Compound	Space group	Case	Method	Remark	Result
hafnium silicate	I4_1/amd	N–N complex (N_O–N_O), charge -1, spin 1/2, about C1 symmetry, nucleus: Hf with 7 O at 2.11 to 2.29 Å and 1 N at 2.14 Å, 2.14 Å from the atom with the most spin	HSE06	this charge is never the stable one	integrated spin magnetization in the atom's Voronoi volume 0.002 electrons; integrated s spin density inside the atomic PAW sphere -0.001 electrons; integrated d spin density inside the atomic PAW sphere -0.001 electrons
tetragonal STO	-	Re incorporated on the Ti sublattice, charge +2, spin 1/2, about C1 symmetry, nucleus: Re with 6 O at 1.84 to 1.96 Å, part of the defect and with the most spin	PBEsol on HSE06 geometries	some of the distortion may be the host's own	integrated spin magnetization in the atom's Voronoi volume 0.487 electrons
zirconium silicate	I4_1/amd	P incorporated on the Si sublattice, charge 0, spin 1/2, about Cs symmetry, nucleus: Si with 4 O at 1.61 to 1.63 Å, 3.67 Å from the atom with the most spin, mean of 2 alike	r2SCAN on HSE06 geometries	this charge is never the stable one	integrated spin magnetization in the atom's Voronoi volume 0.005 electrons
alpha-quartz SiO2	P3221	Ga on Si's site next to P on Si's site, charge +1, spin 1/2, about C1 symmetry, nucleus: Si with 4 O at 1.60 to 1.64 Å, 3.87 Å from the atom with the most spin	r2SCAN on HSE06 geometries	HSE06, which gave the structure, may spread the hole too far	integrated spin magnetization in the atom's Voronoi volume -0.001 electrons
ferroelectric orthorhombic hafnia	-	La–Y complex (La_Hf–Y_Hf), charge -1, spin 1/2, about C1 symmetry, nucleus: Hf with 7 O at 2.04 to 2.23 Å, 3.02 Å from the atom with the most spin	r2SCAN on HSE06 geometries	this charge is never the stable one; the electron may be partly the host's own	integrated spin magnetization in the atom's Voronoi volume -0.005 electrons
bixbyite indium(III) oxide	Ia-3	Cd incorporated on the In sublattice, charge +1, spin 1, on the In site with 6 O at a mean 2.19 Å, about C2 symmetry, nucleus: Cd with 6 O at 2.15 to 2.36 Å, part of the defect, 2.34 Å from the atom with the most spin	r2SCAN on HSE06 geometries	a lower, rearranged state exists	integrated spin magnetization in the atom's Voronoi volume 0.096 electrons
HZO	Pc	Mg–Si complex (Mg_Hf–Si_Hf), polar orthorhombic phase, Hf and Zr in alternate (001) planes, charge -1, spin 1/2, about C1 symmetry, nucleus: Si with 4 O at 1.60 to 1.69 Å and 1 Zr at 2.94 Å, part of the defect, 3.24 Å from the atom with the most spin	r2SCAN on HSE06 geometries	this charge is never the stable one	integrated spin magnetization in the atom's Voronoi volume -0.001 electrons
4H-silicon carbide	-	Be incorporated on the Si sublattice next to vanadium incorporated on the Si sublattice, 4H polytype, charge 0, spin 1/2, on the hexagonal site of Si and the quasi-cubic site of Si, about C1 symmetry, nucleus: Si with 4 C at 1.86 to 1.90 Å, 1.86 Å from the atom with the most spin, the 3rd highest in isotropic coupling's size of 3 such	r2SCAN on HSE06 geometries	-	integrated spin magnetization in the atom's Voronoi volume 0.001 electrons
wurtzite aluminum nitride	-	Hf–Sc complex (Hf_Al–Sc_Al), charge -1, spin 1, about Cs symmetry, nucleus: Al with 4 N at 1.87 to 1.92 Å, 4.63 Å from the atom with the most spin	DD-PBE0 on HSE06 geometries	-	integrated spin magnetization in the atom's Voronoi volume 0.010 electrons
cubic diamond (carbon)	-	Ga substitutional, charge +1, spin 1, about C3v symmetry, nucleus: C with 3 C at 1.51 Å and 1 Ga at 1.76 Å, 2.95 Å from the atom with the most spin	r2SCAN on HSE06 geometries	probably depends on the cell's size	integrated spin magnetization in the atom's Voronoi volume 0.009 electrons
C-type yttria	-	Ge–N complex (Ge_Y–N_O), charge +3, spin 1/2, on the Y site with 6 O at a mean 2.28 Å, about C1 symmetry, nucleus: Y with 5 O at 2.16 to 2.28 Å, 3.27 Å from the atom with the most spin	PBEsol on HSE06 geometries	-	integrated spin magnetization in the atom's Voronoi volume 0.005 electrons
ZB gallium arsenide	-	B–vacancy complex (B_Ga–V_Ga), charge -2, spin 1/2, about Cs symmetry, nucleus: Ga with 4 As at 2.45 to 2.49 Å, 5.76 Å from the atom with the most spin	HSE06	-	integrated spin magnetization in the atom's Voronoi volume 0.018 electrons; integrated s spin density inside the atomic PAW sphere 0.003 electrons; net p-electron spin within the atom's projector augmented-wave sphere 0.013 electrons; integrated d spin density inside the atomic PAW sphere 0.001 electrons
zinc blende gallium phosphide	F-43m	Zn–Zn complex (Zn_Ga–Zn_Ga), charge -1, spin 1/2, about C2v symmetry, nucleus: P with 4 Ga at 2.35 to 2.37 Å, 3.84 Å from the atom with the most spin, mean of 4 alike	r2SCAN on HSE06 geometries	probably depends on the cell's size	integrated spin magnetization in the atom's Voronoi volume 0.018 electrons
β-silicon nitride	-	Tc incorporated on the Si sublattice, charge +2, spin 1/2, about Cs symmetry, nucleus: Si with 4 N at 1.70 to 1.81 Å, 3.09 Å from the atom with the most spin, mean of 2 alike	HSE06	-	integrated spin magnetization in the atom's Voronoi volume 0.008 electrons; integrated s spin density inside the atomic PAW sphere 0.002 electrons; net p-electron spin within the atom's projector augmented-wave sphere 0.004 electrons; integrated d spin density inside the atomic PAW sphere 0.001 electrons
baddeleyite (zirconium dioxide)	-	N–Nb complex (N_O–Nb_Zr), charge -1, spin 1/2, on the O site with 4 Zr at a mean 2.21 Å, about C1 symmetry, nucleus: Nb with 6 O at 2.03 to 2.28 Å and 1 N at 2.04 Å, part of the defect and with the most spin	DD-PBE0 on HSE06 geometries	-	integrated spin magnetization in the atom's Voronoi volume 0.755 electrons
diamond cubic silicon	Fd-3m	Au–Mn complex (Au_Si–Mn_i), charge +1, spin 3/2, about C3v symmetry, nucleus: Si with 3 Si at 2.35 to 2.37 Å, 1 Au at 2.50 Å and 1 Mn at 2.72 Å, 2.72 Å from the atom with the most spin, mean of 3 alike	DD-PBE0 on HSE06 geometries	may be spin-contaminated; sensitive to the k-mesh	integrated spin magnetization in the atom's Voronoi volume -0.123 electrons
zinc blende indium phosphide	F-43m	O–vacancy complex (O_P–V_In), charge -1, spin 1/2, about Cs symmetry, nucleus: P with 3 In at 2.55 Å, with the most spin	HSE06	-	integrated spin magnetization in the atom's Voronoi volume 0.754 electrons; integrated s spin density inside the atomic PAW sphere 0.021 electrons; net p-electron spin within the atom's projector augmented-wave sphere 0.372 electrons; integrated d spin density inside the atomic PAW sphere -0.001 electrons
tetragonal rutile tin dioxide	-	Mn incorporated on the Sn sublattice, charge -1, spin 2, about C2h symmetry, nucleus: Sn with 6 O at 2.06 to 2.10 Å, 3.66 Å from the atom with the most spin, mean of 2 alike	PBEsol on HSE06 geometries	-	integrated spin magnetization in the atom's Voronoi volume 0.003 electrons
zinc-blende SiGe	F-43m	Co on Si's site, an ordered alloy, charge -1, spin 1, about Cs symmetry, nucleus: Si with 4 Ge at 2.41 to 2.42 Å, 3.9 Å from the atom with the most spin, mean of 2 alike	DD-PBE0 on HSE06 geometries	-	integrated spin magnetization in the atom's Voronoi volume -0.004 electrons
diamond-cubic Ge	Fd-3m	As on Ge's site next to a vacancy of Ge, at the measured lattice, charge -2, spin 1/2, about Cs symmetry, nucleus: Ge with 4 Ge at 2.46 to 2.53 Å, 2.53 Å from the atom with the most spin, mean of 2 alike	r2SCAN on HSE06 geometries	probably depends on the cell's size; sensitive to the k-mesh	integrated spin magnetization in the atom's Voronoi volume 0.063 electrons
h-boron nitride	P6_3/mmc	C–C complex (C_B–C_N), at the measured lattice, charge -1, spin 1/2, about C2v symmetry, nucleus: C with 1 C at 1.40 Å and 2 B at 1.48 Å, part of the defect, 1.4 Å from the atom with the most spin	r2SCAN on HSE06 geometries	-	integrated spin magnetization in the atom's Voronoi volume -0.005 electrons
A-type lanthana	-	Zr–vacancy complex (Zr_La–V_O), charge +2, spin 1/2, on the O site with 4 La at a mean 2.39 Å, about C3v symmetry, nucleus: Zr with 6 O at 2.14 to 2.18 Å, part of the defect, 4.04 Å from the atom with the most spin	DD-PBE0 on HSE06 geometries	-	integrated spin magnetization in the atom's Voronoi volume 0.052 electrons
alpha-aluminum oxide	R-3c	F–Hf complex (F_O–Hf_Al), charge +1, spin 1/2, about C1 symmetry, nucleus: Al with 5 O at 1.77 to 2.03 Å, 2.8 Å from the atom with the most spin	r2SCAN on HSE06 geometries	-	integrated spin magnetization in the atom's Voronoi volume 0.131 electrons
MgO	Fm-3m	Ni on Mg's site, charge -1, spin 1/2, about D2h symmetry, nucleus: Ni with 6 O at 2.15 to 2.26 Å, part of the defect and with the most spin	DD-PBE0 on HSE06 geometries	-	integrated spin magnetization in the atom's Voronoi volume 0.956 electrons
wurtzite gallium nitride	P6_3mc	In–Mn complex (In_Ga–Mn_Ga), charge +1, spin 3/2, about C1 symmetry, nucleus: Mn with 4 N at 1.86 to 1.93 Å, part of the defect and with the most spin	DD-PBE0 on HSE06 geometries	-	integrated spin magnetization in the atom's Voronoi volume 2.981 electrons